HSE06-D3(BJ)//r2SCAN+rVV10 run on hydroxylated monoclinic HfO2(-111), with 2.3 terminal OH and 2.3 bridging OH per nm², reaction O-H* + MoO2Cl2 → O-MoO2Cl* + HCl at a full inhibitor layer of butanethiol (bound by BuSH + OH* → C4H9S* + H2O; 3.8 per nm²), less one molecule per cell,, 1.31 nm² cell (remark: not checked against measurements) finished: ΔE, separated reactants → separated products = -0.18 eV